{"formula": "a-InGaZnO (In:Ga:Zn = 2:1:3)", "case": "O atom (neighbours In at 2.16 Å (which has 6 O), In at 2.17 Å (6 O), In at 2.19 Å (5 O), In at 2.20 Å (5 O); 2.98 Å from the defect) at an O vacancy (charge +2; the missing O was bonded to 2 In and 2 Zn; nearest metals In at 2.3 Å, In at 2.6 Å, Zn at 2.7 Å, Zn at 3.0 Å and Zn at 3.1 Å)", "xc": "r2SCAN with half a core hole", "remark": "such values missed their lab check; a learned potential made the glass", "O K-edge onset energy relative to that of the same atom in the defect-free cell [eV]": -0.25, "O K-edge XAS centroid shift vs. the same atom in the defect-free structure [eV]": -0.09}